Calculated properties

## CaCr<sub>4</sub>(PO<sub>4</sub>)<sub>4</sub> (P1, No. 1)
r²SCAN+U results
elastic constant C<sub>44</sub>: 40.1 GPa
elastic constant C<sub>55</sub>: 48.4 GPa
elastic constant C<sub>66</sub>: 32.1 GPa
elastic constant C<sub>14</sub>: 0.4 GPa
elastic constant C<sub>15</sub>: -33.1 GPa
elastic constant C<sub>16</sub>: 2.9 GPa